{"compound": "RuSbAs(010) surface", "space_group": "P2_1/c, monoclinic", "system": "film 12.8 angstroms in thickness", "method": "DFT-LDA", "remark": "doubtful: it includes the strain energy of another functional's geometry", "surface energy γ [J/m2]": 1.51}
{"compound": "B2 ruthenium aluminide", "system": "Ru-site Bi, 1 of 16 replaced", "method": "MS1", "remark": "doubtful: it includes the strain energy of another functional's geometry", "ΔE_sub [eV]": 2.36}
{"compound": "rubidium erbium oxide (RbErO2)", "space_group": "R-3m, rhombohedral", "system": "(11-20) facet, film 3.4 angstroms in thickness", "method": "hybrid DFT (HSE06)", "IP [eV]": 4.75}
{"compound": "Zr7C2N5", "space_group": "P-1", "method": "HISS", "density of states N(E) averaged over approximately EF ± 0.4 eV [states/eV per atom]": 0.242}
{"compound": "strontium aluminum silicide (Sr3Al2Si2)", "space_group": "C2/m, monoclinic", "system": "Al-site Sn, 1 of 10 replaced", "method": "DFT (PBEsol)", "ΔE_sub [eV]": -0.32}
{"compound": "K3BAs2(110) surface", "space_group": "C2/c, monoclinic", "system": "film 19.0 angstroms in thickness", "method": "HISS", "electron affinity (EA) [eV]": 1.35}
{"compound": "cubic zirconium vanadate", "space_group": "Pa-3, cubic", "system": "O-site Br (next to 1 V), 1 of 28 replaced", "method": "vdW-DF-cx", "total spin magnetic moment of the cell [μ_B]": 0.995, "maximum spin magnetic moment on a single atom [μ_B]": 0.753}
{"compound": "Mg2Pd8Zn", "space_group": "P4/mmm", "method": "PET-OMat-S (machine-learned potential)", "isotropic shear modulus μ (Hill approximation) [GPa]": 26.15, "E_Hill [GPa]": 73.27, "c11 [GPa]": 136.2, "c12 [GPa]": 120.7, "c13 [GPa]": 116.2, "c33 [GPa]": 132.3}
{"compound": "CsHS", "space_group": "I4/m", "system": "(101) surface, 18.0 Å film", "method": "hybrid DFT (HSE06)", "surface energy γ [J/m2]": 0.15}
{"compound": "NbMo2 intermetallic", "space_group": "I4/mmm, tetragonal", "system": "(110) facet, film 6.7 angstroms in thickness", "method": "hybrid DFT (HSE06)", "density of states N(E) averaged over approximately EF ± 0.2 eV [states/eV per atom]": 0.791}
{"compound": "Hf2Ta3Si4", "space_group": "P21/c", "system": "(100) surface, 12.8 Å film", "method": "v2-sregTM", "vacuum work function [eV]": 4.73}
{"compound": "hafnium scandium niobium carbide (Hf4ScNb11C16)", "space_group": "Immm, orthorhombic", "method": "hybrid DFT (HSE06)", "density of states N(E) averaged over approximately EF ± 0.4 eV [states/eV per atom]": 0.254}
{"compound": "hafnium titanate", "space_group": "I4_1md, tetragonal", "method": "vdW-DF-cx", "isotropic shear modulus μ (Hill approximation) [GPa]": 97.93, "E_Hill [GPa]": 256.3, "Poisson's ratio νH in the Hill approximation": 0.309, "polycrystalline P-wave velocity [km/s]": 7.111, "shear sound speed (polycrystalline) [km/s]": 3.741, "Debye temperature from elastic wave velocities [K]": 552.0}
{"compound": "Ti2Rh intermetallic", "space_group": "I4/mmm, tetragonal", "system": "Rh-site Ca, 20% Ca substitution", "method": "DFT (r2SCAN)", "density of states N(E) averaged over approximately EF ± 0.4 eV [states/eV per atom]": 0.794}
{"compound": "PdNi5 intermetallic", "space_group": "P-3m1, trigonal", "method": "DFT (PBEsol)", "atomic volume [Å³ per atom]": 11.2}
{"compound": "HgCd3S2Se2(11-20) surface", "space_group": "R3m, rhombohedral", "system": "film 4.2 angstroms in thickness", "method": "DFT (r2SCAN)", "electron affinity (EA) [eV]": 3.89}
{"compound": "CrMoPt2Pd2 intermetallic", "space_group": "Pmm2, orthorhombic", "method": "DFT (r2SCAN)", "density of states N(E) averaged over approximately EF ± 0.4 eV [states/eV per atom]": 0.792}
{"compound": "V5S4", "space_group": "I4/m", "method": "optB88-vdW", "density of states N(E) averaged over approximately EF ± 0.4 eV [states/eV per atom]": 0.647}
{"compound": "CsInBr3", "space_group": "Fm-3m", "system": "(110) surface, 12.1 Å film", "method": "DFT (PBEsol)", "surface energy γ [J/m2]": 0.12}
{"compound": "Ti4RuPd", "space_group": "P4/mmm", "system": "(101) surface, 8.7 Å film", "method": "DFT (r2SCAN)", "surface energy γ [J/m2]": 2.38}
{"compound": "Pt3Hf2Se5Te5", "space_group": "Cm, monoclinic", "system": "Se-site Cl (site 1 of 5), 1 of 10 replaced", "method": "HSE06+D3(BJ)", "remark": "doubtful: it includes the strain energy of another functional's geometry", "ΔE_sub [eV]": 0.29}
{"compound": "scandium selenide (Sc6Se5)", "space_group": "C2/m, monoclinic", "system": "(010) facet, film 11.3 angstroms in thickness", "method": "PET-OMat-S (machine-learned potential)", "surface energy γ [J/m2]": 0.73}
{"compound": "Ni2AuSn2 intermetallic", "space_group": "P3m1, trigonal", "system": "(11-20) facet, film 4.3 angstroms in thickness", "method": "r²SCAN+rVV10", "density of states N(E) averaged over approximately EF ± 0.2 eV [states/eV per atom]": 0.699}
{"compound": "MgCd2Cl6", "system": "neutral Cl vacancy (next to 3 Cd) in a sheet, 27-atom cell", "method": "HSEsol", "remark": "doubtful", "electron affinity (EA) [eV]": 4.64}